Q: What does GGA-PBEsol give for a rutile cell of 8 TiO2 formula units in which 1 B and 1 Ta occupy Ti sites (most stable configuration found, cell and ions fully relaxed, P1 symmetry, ideal rutile axes (a ≤ b)) (remark: the same calculation in PBEsol on the r2SCAN+rVV10 structure missed its lab check)?
A: The optical permittivity along a is 6.06, the optical permittivity along b is 6.27 and the optical permittivity along c is 7.20.

Task: estimate the GGA-PBEsol result for perovskite CaTiO3 with 1 substitutional Y_Ti and 1 interstitial H in 8 formula units (lowest-energy config. found, stress = 0, SG P1, pseudocubic a ≤ b ≤ c) (remark: the same calculation in PBEsol on the r2SCAN+rVV10 structure missed its lab check).
Answer: optical permittivity along a 5.48, optical permittivity along b 5.38 and optical permittivity along c 5.30

Q: What does PBEsol on r²SCAN+rVV10 geometries give for RP-phase Sr4Ti3O10 ((001) film at +3% biaxial strain, space group Aea2, the ideal Ruddlesden-Popper cell's axes a ≤ b) (remark: this method missed its lab check; the Ruddlesden-Popper cell can't hold tilts that may lower it)?
A: The optical permittivity along a is 5.20, the optical permittivity along b is 5.20 and the optical permittivity along c is 5.35.

Q: What does GGA-PBEsol give for the rutile polymorph of TiO2 ((100) film clamped to the lattice of RuO2, space group Pnn2, the ideal rutile cell's axes) (remark: the same calculation in PBEsol on the r2SCAN+rVV10 structure missed its lab check)?
A: The optical permittivity along a is 7.41, the optical permittivity along b is 7.18 and the optical permittivity along c is 7.61.

Q: What does PBEsol on r²SCAN+rVV10 geometries give for rutile-type TiO2 with 2 substitutional La on the Ti sublattice and 1 vacancy on the O sublattice per 8-formula-unit cell (lowest-energy configuration found, (110) film under +2% biaxial strain, space group P1, ideal rutile axes with a ≤ b) (remark: this method missed its lab check; the rutile cell is partly reconstructed; for one orientation of the dopants)?
A: The optical permittivity along a is 4.97, the optical permittivity along b is 5.07 and the optical permittivity along c is 5.48.

Q: What does DFT-LDA give for rutile-type TiO2 with 1 substitutional Mg on the Ti sublattice and 1 vacancy on the O sublattice per 8-formula-unit cell (lowest-energy arrangement identified, zero stress, space group Cm (No. 8), axes of the ideal rutile cell with a ≤ b) (remark: the same calculation in PBEsol on the r2SCAN+rVV10 structure missed its lab check)?
A: The optical permittivity along a is 6.10, the optical permittivity along b is 6.10 and the optical permittivity along c is 6.91.

Task: estimate the PBEsol on r²SCAN+rVV10 geometries result for a perovskite cell of 8 SrTiO3 units with co-substitution of 1 Ti by Zn and 2 Sr by La (lowest-energy config. found, stress = 0, SG P1, pseudocubic a ≤ b ≤ c) (remark: this method missed its lab check).
Answer: optical permittivity along a 5.90, optical permittivity along b 5.97 and optical permittivity along c 5.93

Task: estimate the DFT-LDA result for a (001)-stacked superlattice of MgO and CaO, both in the sodium chloride structure (alternating 2 and 2 cation layers, zero stress, space group P4/nmm, pseudocubic axes with a ≤ b) (remark: the same calculation in PBEsol on the r2SCAN+rVV10 structure missed its lab check).
Answer: optical permittivity along a 3.66, optical permittivity along b 3.66 and optical permittivity along c 3.55